Simulation summary

Within ωB97M-V/C-PCM//B3LYP-D4, the reaction Sn(OH)₃-OSn(OH)₃ + HO₂⁻ (aq, Sn-O cleavage, anion O-O bond kept, SnO₂ cluster model) (extra explicit waters: 3, etchant: 1 M, path: new group binds to the metal first) (remark: this method missed its lab check; includes the metal's uptake of water; the metal may hold too few waters; forms with a further bridge, which can be much lower, were left out) is found to have a reactant-complex free energy at 25 °C, referenced to the free reactants of -147.5 kJ mol⁻¹, a first transition-state free energy referenced to the reactants at infinite separation (tin–oxygen bond formation, 25 °C) of -143.4 kJ mol⁻¹ and a Gibbs free energy of the first intermediate (bond intact, new non-water ligand on the metal) relative to the separated reactants at 25 °C of -170.3 kJ mol⁻¹.

Within ωB97M-V/C-PCM//B3LYP-D4, H₃O⁺-assisted cleavage of the Si–Ge bond by HF in water for the SiH₃-GeH₃ cluster model of SiGe (with 3 extra waters treated explicitly, 1 mol L⁻¹ preassembled etchant, direct pathway involving no adduct) (remark: this method missed its lab check) is found to have a reactant-complex free energy at 25 °C, referenced to the free reactants of 44.3 kJ mol⁻¹, a free energy of activation for Si–F bond formation with Si–Ge bond cleavage and 3 hydrogen transfers at 25 °C, measured from the isolated reactants of 142.0 kJ mol⁻¹ and a ΔG(separated reactants → product complex) at 25 °C of -49.0 kJ mol⁻¹.

Within r²SCAN-D4/SMD//B3LYP-D4, Ge-O bond breaking by acid hydrolysis (H₃O⁺, aqueous) in the Ge(OH)₃-OGe(OH)₃ cluster model of GeO₂ (4 added explicit waters, c(etchant) = 1 mol/L, along the associative path) (remark: this method missed its lab check; probably too high, as the hydronium must stay beside the bond) is found to have a reactant-complex free energy at 25 °C, referenced to the free reactants of 8.9 kJ mol⁻¹, a first transition-state free energy referenced to the reactants at infinite separation (germanium–oxygen bond formation, 25 °C) of 31.6 kJ mol⁻¹, a Gibbs free energy at 25 °C of adduct intermediate Int1 referenced to the infinitely separated reactants of 23.9 kJ mol⁻¹, a Gibbs free energy change from the separated reactants to the second intermediate, an adduct, at 25 °C of 31.6 kJ mol⁻¹, a relative Gibbs energy of intermediate 3 (adduct, 25 °C, separated reactants = 0) of 34.4 kJ mol⁻¹ and a ΔG_TS4 relative to the sum of the isolated reactants (Ge-O scission, T = 25 °C) of 37.8 kJ mol⁻¹.

Within LC-ωPBE-D3(BJ)/SMD//B3LYP-D4, bond-breaking attack by water, assisted by H2NCH2CH2NH2, on the Si–C bond of the low-k SiOCH model cluster Si(OH)F₂–CH₃ in the aqueous phase (3 added explicit waters, c(etchant) = 1 mol/L, along the associative path) (remark: this method missed its lab check) is found to have a reactant-complex free energy at 25 °C, referenced to the free reactants of -4.2 kJ mol⁻¹, a free energy of TS1 with respect to the isolated reactants at 25 °C (Si–O formation with 2 H transfers) of 37.0 kJ mol⁻¹, a free energy ΔG of the reaction intermediate referenced to infinitely separated reactants (adduct, 25 °C) of -3.6 kJ mol⁻¹, a ΔG(isolated reactants → transition state 2) for Si–C cleavage accompanied by H transfer at 25 °C of 139.4 kJ mol⁻¹ and a ΔG(separated reactants → product complex) at 25 °C of -90.2 kJ mol⁻¹.

Within LC-ωPBE-D3(BJ)/SMD//B3LYP-D4, V-O bond breaking by acid hydrolysis (H₃O⁺, aqueous) in the VO(OH)₂-OVO(OH)₂ cluster model of V₂O₅ (hydrolysis in 1 M etchant with 3 extra explicit solvent waters) (remark: this method missed its lab check; includes the metal's uptake of water; the metal may hold too few waters; forms with a further bridge, which can be much lower, were left out) is found to have a reactant-complex free energy at 25 °C, referenced to the free reactants of 48.0 kJ mol⁻¹.

the aqueous cleavage of the Si-O bond of Si(OH)2-O in the ring Si(OH)2O(SiH2O) (a cluster model of strained SiO2) by two HF (3 further explicit waters, etchant at 1 mol/L, its parts already together, associative path) was studied in PBE0-D3(BJ)/SMD//B3LYP-D4 (remark: this method missed its lab check), where its reactant-complex free energy at 25 °C, referenced to the free reactants equals 17.2 kJ mol⁻¹, its free energy of TS1 with respect to the isolated reactants at 25 °C (Si–F formation with 4 H transfers) equals 35.2 kJ mol⁻¹, its free energy ΔG of the reaction intermediate referenced to infinitely separated reactants (adduct, 25 °C) equals -8.7 kJ mol⁻¹ and its ΔG(separated reactants → product complex) at 25 °C equals -94.9 kJ mol⁻¹.

Within ωB97M-V/SMD//B3LYP-D4, the H₃PO₄-assisted hydrolysis of the Si–Si bond in the silicon cluster model SiH₂F-SiH₃ in aqueous solution (3 added explicit waters, c(etchant) = 1 mol/L, along the associative path) (remark: this method missed its lab check) is found to have a reactant-complex free energy at 25 °C, referenced to the free reactants of 24.9 kJ mol⁻¹, an activation free energy ΔG‡ from the isolated reactants to TS1 at 25 °C (H transfer with formation of the Si-O bond) of 92.8 kJ mol⁻¹, a Gibbs free energy at 25 °C of adduct intermediate Int1 referenced to the infinitely separated reactants of 67.9 kJ mol⁻¹, a ΔG(IM2) relative to isolated reactants (bond cleaved, new group on central atom, T = 25 °C) of 94.1 kJ mol⁻¹ and a ΔG(separated reactants → product complex) at 25 °C of -87.9 kJ mol⁻¹.

Within r²SCAN-D4/SMD//B3LYP-D4, the wet-etch step in which aqueous F⁻ breaks the Si-O bond of the SiO₂ cluster model SiF₃-OSi(OH)₃ (no additional explicit waters, 1 M etchant, associative pathway) (remark: this method missed its lab check; with so few waters the separated reactants lie too high, so the etchant seems too reactive) is found to have a reactant-complex free energy at 25 °C, referenced to the free reactants of -62.4 kJ mol⁻¹, a first transition-state free energy referenced to the reactants at infinite separation (silicon–fluorine bond formation, 25 °C) of -58.3 kJ mol⁻¹, a free energy ΔG of the reaction intermediate referenced to infinitely separated reactants (adduct, 25 °C) of -119.5 kJ mol⁻¹ and a ΔG(separated reactants → product complex) at 25 °C of 21.5 kJ mol⁻¹.

Within PBE0-D3(BJ)/SMD//B3LYP-D4, acid-promoted Si-C bond cleavage of Si(OH)₃-CH₂F by H₃O⁺ in aqueous solution, a cluster model for as-deposited and plasma-treated low-k dielectrics (3 added explicit waters, c(etchant) = 1 mol/L, along the associative path) (remark: this method missed its lab check; probably too high, as the hydronium must stay beside the bond) is found to have a reactant-complex free energy at 25 °C, referenced to the free reactants of 22.6 kJ mol⁻¹, a first transition-state free energy referenced to the reactants at infinite separation (silicon–oxygen bond formation, 25 °C) of 65.5 kJ mol⁻¹, a free energy ΔG of the reaction intermediate referenced to infinitely separated reactants (adduct, 25 °C) of 58.3 kJ mol⁻¹, a free energy of the second transition state (Si–C bond breaking, 2 hydrogen transfers) with respect to the isolated reactants at 25 °C of 189.7 kJ mol⁻¹ and a ΔG(separated reactants → product complex) at 25 °C of -68.3 kJ mol⁻¹.

NH₃-assisted hydrolysis of the Si–O bond in the SiO₂ cluster model Si(OSiH₃)₃-OSiH₃ in aqueous solution (3 added explicit waters, c(etchant) = 1 mol/L, along the associative path) was studied in r²SCAN-D4/SMD//B3LYP-D4 (remark: this method missed its lab check), where its reactant-complex free energy at 25 °C, referenced to the free reactants equals 35.4 kJ mol⁻¹, its activation free energy ΔG‡ from the isolated reactants to TS1 at 25 °C (H transfer with formation of the Si-O bond) equals 67.5 kJ mol⁻¹, its free energy ΔG of the reaction intermediate referenced to infinitely separated reactants (adduct, 25 °C) equals 28.7 kJ mol⁻¹, its Gibbs energy at 25 °C of the second transition state, where the silicon–oxygen bond breaks, referenced to infinitely separated reactants equals 60.4 kJ mol⁻¹ and its ΔG(separated reactants → product complex) at 25 °C equals 8.6 kJ mol⁻¹.

splitting of Si(CH₃)(OH)₂–OSiH₃ (a cluster mimicking low-k organosilica) at the Si–O bond by HF₂⁻ under aqueous conditions (2 added explicit waters, c(etchant) = 1 mol/L, along the associative path) was studied in LC-ωPBE-D3(BJ)/SMD//B3LYP-D4 (remark: this method missed its lab check), where its reactant-complex free energy at 25 °C, referenced to the free reactants equals 15.6 kJ mol⁻¹, its first transition-state free energy referenced to the reactants at infinite separation (silicon–fluorine bond formation, 25 °C) equals 61.9 kJ mol⁻¹, its free energy ΔG of the reaction intermediate referenced to infinitely separated reactants (adduct, 25 °C) equals 49.5 kJ mol⁻¹, its ΔG‡ of the second TS (Si–O scission with H transfer, 25 °C) measured from the separated reactants equals 57.9 kJ mol⁻¹ and its ΔG(separated reactants → product complex) at 25 °C equals 15.0 kJ mol⁻¹.

Within PBE0-D3(BJ)/SMD//B3LYP-D4, the In-N bond cleavage of InF₂(H₂O)-NHIn(OH)₂(H₂O) by aqueous H₂O₂ on a path conserving the O-O bond of H₂O₂, with InF₂(H₂O)-NHIn(OH)₂(H₂O) a cluster model of InN (extra explicit waters: 3, etchant: 1 M, path: new group binds to the metal first) (remark: this method missed its lab check; includes the metal's uptake of water; the metal may hold too few waters; forms with a further bridge, which can be much lower, were left out) is found to have a reactant-complex free energy at 25 °C, referenced to the free reactants of -38.3 kJ mol⁻¹, a first transition-state free energy referenced to the reactants at infinite separation (indium–oxygen bond formation, 25 °C) of -15.5 kJ mol⁻¹, a relative Gibbs energy ΔG of the intermediate (bond uncleaved, incoming non-water group bound to the metal, 25 °C, separated reactants as zero) of -34.8 kJ mol⁻¹, a ΔG‡ of TS2 (In–N scission with 2 H transfers, 25 °C) measured from the separated reactants of 26.8 kJ mol⁻¹ and a ΔG(separated reactants → product complex) at 25 °C of -45.4 kJ mol⁻¹.

Within LC-ωPBE-D3(BJ)/SMD//B3LYP-D4, the aqueous-phase silicon–carbon bond oxidation of Si(OH)F₂-CH₃ (a model cluster for a low-dielectric-constant organosilicate) with H₂O₂ as the oxidant (reactants plus 3 explicit H2O, etchant conc. 1 M, multistep oxidative route) (remark: this method missed its lab check) is found to have a reactant-complex free energy at 25 °C, referenced to the free reactants of 26.6 kJ mol⁻¹, a free energy ΔG of the reaction intermediate referenced to infinitely separated reactants (adduct, 25 °C) of 61.5 kJ mol⁻¹, a relative free energy of the second TS (reference: separated reactants), C–O bond forming as the Si–C and O–O bonds break, with transfer of H, 25 °C of 168.4 kJ mol⁻¹ and a ΔG(separated reactants → product complex) at 25 °C of -308.9 kJ mol⁻¹.

Within r²SCAN-D4/SMD//B3LYP-D4, the aqueous cleavage of the Si-Si bond of Si(SiH3)F2-SiH3 (a cluster model of silicon) by F⁻ (4 further explicit waters, etchant at 1 mol/L, associative path) (remark: this method missed its lab check) is found to have a reactant-complex free energy at 25 °C, referenced to the free reactants of 24.5 kJ mol⁻¹, a Gibbs free energy at 25 °C of adduct intermediate Int1 referenced to the infinitely separated reactants of -12.7 kJ mol⁻¹, a ΔG(IM2) relative to isolated reactants (bond cleaved, new group on central atom, T = 25 °C) of 46.8 kJ mol⁻¹, a ΔG‡(TS3) relative to separated reactants (Si–O formation + 2 H transfers, 25 °C) of 36.0 kJ mol⁻¹ and a ΔG(separated reactants → product complex) at 25 °C of -127.8 kJ mol⁻¹.

Within ωB97M-V/C-PCM//B3LYP-D4, the splitting of the silicon model compound Si(SiH₃)₃-SiH₃ at the Si-Si bond by the OH⁻ anion in water (3 added explicit waters, c(etchant) = 1 mol/L, along the associative path) (remark: this method missed its lab check) is found to have a reactant-complex free energy at 25 °C, referenced to the free reactants of 43.2 kJ mol⁻¹, a first transition-state free energy referenced to the reactants at infinite separation (silicon–oxygen bond formation, 25 °C) of 45.8 kJ mol⁻¹, a Gibbs free energy at 25 °C of adduct intermediate Int1 referenced to the infinitely separated reactants of 37.0 kJ mol⁻¹, a ΔG(IM2) relative to isolated reactants (bond cleaved, new group on central atom, T = 25 °C) of 32.5 kJ mol⁻¹, a G_rel of the 3rd TS (H transfer, T = 25 °C, zero at separated reactants) of 51.6 kJ mol⁻¹ and a ΔG(separated reactants → product complex) at 25 °C of -49.1 kJ mol⁻¹.

Within ωB97M-V/C-PCM//B3LYP-D4, the aqueous cleavage of the Si-O bond of Si(CH3)F2-OSiH3 (a cluster model of a low-k organosilicate) by HF2⁻ (3 further explicit waters, etchant at 1 mol/L, associative path) (remark: this method missed its lab check) is found to have a reactant-complex free energy at 25 °C, referenced to the free reactants of 35.5 kJ mol⁻¹, a first transition-state free energy referenced to the reactants at infinite separation (silicon–fluorine bond formation, 25 °C) of 41.3 kJ mol⁻¹, a Gibbs free energy at 25 °C of adduct intermediate Int1 referenced to the infinitely separated reactants of 27.3 kJ mol⁻¹, a Gibbs free energy change from the separated reactants to the second intermediate, an adduct, at 25 °C of 40.9 kJ mol⁻¹ and a ΔG(separated reactants → product complex) at 25 °C of 14.5 kJ mol⁻¹.

H₃PO₄-mediated Si–N bond breaking with H₃O⁺ participation in the Si(NH₂)₃-N(SiH₃)₂ cluster model of SiN_x in aqueous media (associative reaction path, 1 M etchant as a preformed complex, 3 added explicit waters) was studied in PBE0-D3(BJ)/SMD//B3LYP-D4 (remark: this method missed its lab check), where its reactant-complex free energy at 25 °C, referenced to the free reactants equals -34.6 kJ mol⁻¹, its first transition-state free energy referenced to the reactants at infinite separation (silicon–oxygen bond formation, 25 °C) equals -12.5 kJ mol⁻¹, its Gibbs free energy change from the separated reactants to the second intermediate, an adduct, at 25 °C equals -78.5 kJ mol⁻¹ and its ΔG‡ for Si-O bond formation via TS3 measured from the separated reactants at 25 °C equals -67.0 kJ mol⁻¹.

Si-C bond cleavage of the Si(OH)₃-C₂H₅ cluster by the HF₂⁻ anion in aqueous solution (pristine or plasma-exposed low-k film model) (3 added explicit waters, c(etchant) = 1 mol/L, along the associative path) was studied in ωB97M-V/SMD//B3LYP-D4 (remark: this method missed its lab check), where its reactant-complex free energy at 25 °C, referenced to the free reactants equals 6.9 kJ mol⁻¹, its first transition-state free energy referenced to the reactants at infinite separation (silicon–fluorine bond formation, 25 °C) equals 64.4 kJ mol⁻¹, its free energy ΔG of the reaction intermediate referenced to infinitely separated reactants (adduct, 25 °C) equals 48.3 kJ mol⁻¹, its ΔG(isolated reactants → transition state 2) for Si–C cleavage accompanied by H transfer at 25 °C equals 156.0 kJ mol⁻¹ and its ΔG(separated reactants → product complex) at 25 °C equals -97.6 kJ mol⁻¹.

Within ωB97M-V/C-PCM//B3LYP-D4, the oxidative attack of H₂SO₅ on the Ge–Si bond of the GeH(SiH₃)₂–SiH₃ cluster model of SiGe in water (concerted oxidation pathway, 3 extra explicit waters, 1 mol L⁻¹ pre-associated etchant) (remark: this method missed its lab check) is found to have a reactant-complex free energy at 25 °C, referenced to the free reactants of 40.1 kJ mol⁻¹ and a ΔG(separated reactants → product complex) at 25 °C of -403.6 kJ mol⁻¹.

the aqueous cleavage of the Ge-H bond of GeH2(SiH3)-H (a cluster model of SiGe) by OH⁻ with N(CH3)4⁺ (3 further explicit waters, etchant at 1 mol/L, its parts already together, direct path with no adduct) was studied in ωB97M-V/C-PCM//B3LYP-D4 (remark: this method missed its lab check), where its reactant-complex free energy at 25 °C, referenced to the free reactants equals 35.1 kJ mol⁻¹, its Gibbs free energy of the intermediate (bond cleaved, new group on the central atom) relative to the separated reactants at 25 °C equals 99.6 kJ mol⁻¹ and its ΔG(separated reactants → product complex) at 25 °C equals 13.4 kJ mol⁻¹.

Within ωB97M-V/SMD//B3LYP-D4, the aqueous cleavage of the Ge-Ge bond of Ge(OH)-Ge at a corner of a ten-atom germanium cage capped with H, as on a (111) face (a cluster model of germanium), by HF₂⁻ (3 added explicit waters, c(etchant) = 1 mol/L, along the associative path) (remark: this method missed its lab check) is found to have a reactant-complex free energy at 25 °C, referenced to the free reactants of 20.9 kJ mol⁻¹, an activation free energy ΔG‡ from the isolated reactants to TS1 at 25 °C (H transfer with formation of the Ge-F bond) of 95.5 kJ mol⁻¹, a Gibbs free energy at 25 °C of adduct intermediate Int1 referenced to the infinitely separated reactants of 93.3 kJ mol⁻¹, a ΔG(IM2) relative to isolated reactants (bond cleaved, new group on central atom, T = 25 °C) of 107.2 kJ mol⁻¹, an INT3 free energy at 25 °C referenced to infinitely separated reactants (after bond scission, with a new group on the reaction center) of 130.5 kJ mol⁻¹ and a ΔG(separated reactants → product complex) at 25 °C of 19.7 kJ mol⁻¹.

HF-mediated Si–O bond scission in the SiO₂ model cluster Si(OH)₃-OSi(OH)₃ in water (2 added explicit waters, c(etchant) = 1 mol/L, along the associative path) was studied in PBE0-D3(BJ)/SMD//B3LYP-D4 (remark: this method missed its lab check), where its reactant-complex free energy at 25 °C, referenced to the free reactants equals 4.9 kJ mol⁻¹, its activation free energy ΔG‡ from the isolated reactants to TS1 at 25 °C (H transfer with formation of the Si-F bond) equals 57.2 kJ mol⁻¹, its Gibbs free energy at 25 °C of adduct intermediate Int1 referenced to the infinitely separated reactants equals 39.6 kJ mol⁻¹, its Gibbs free energy change from the separated reactants to the second intermediate, an adduct, at 25 °C equals 38.9 kJ mol⁻¹, its Gibbs free energy of TS3 (Si-O bond cleavage) relative to the separated reactants at 25 °C equals 40.6 kJ mol⁻¹ and its ΔG(separated reactants → product complex) at 25 °C equals 5.1 kJ mol⁻¹.

the Si-C bond scission of SiF₃-C₆H₅ by water in aqueous solution (cluster model of an as-made or plasma-exposed low-k film) (+3 explicit H2O, pure H2O, associative) was studied in ωB97M-V/C-PCM//B3LYP-D4 (remark: this method missed its lab check), where its reactant-complex free energy at 25 °C, referenced to the free reactants equals 26.2 kJ mol⁻¹, its first transition-state free energy referenced to the reactants at infinite separation (silicon–oxygen bond formation, 25 °C) equals 34.7 kJ mol⁻¹, its free energy ΔG of the reaction intermediate referenced to infinitely separated reactants (adduct, 25 °C) equals 25.5 kJ mol⁻¹, its free energy of the second transition state (Si–C bond breaking, 3 hydrogen transfers) with respect to the isolated reactants at 25 °C equals 128.1 kJ mol⁻¹ and its ΔG(separated reactants → product complex) at 25 °C equals -68.7 kJ mol⁻¹.

Within LC-ωPBE-D3(BJ)/SMD//B3LYP-D4, wet-chemical Si-Si bond oxidation by aqueous peracetic acid in a SiF₃-SiH(SiH₃)₂ cluster representing silicon (reactants plus 3 explicit H2O, etchant conc. 1 M, multistep oxidative route) (remark: this method missed its lab check) is found to have a reactant-complex free energy at 25 °C, referenced to the free reactants of 26.9 kJ mol⁻¹, an activation free energy ΔG‡ from the isolated reactants to TS1 at 25 °C (H transfer with formation of the Si-O bond) of 30.4 kJ mol⁻¹, a free energy ΔG of the reaction intermediate referenced to infinitely separated reactants (adduct, 25 °C) of 23.3 kJ mol⁻¹, a Gibbs energy of the second transition state relative to the separated reactants, 2 Si-O bonds form, Si-Si breaks and O-O breaks, 25 °C of 65.3 kJ mol⁻¹ and a ΔG(separated reactants → product complex) at 25 °C of -501.4 kJ mol⁻¹.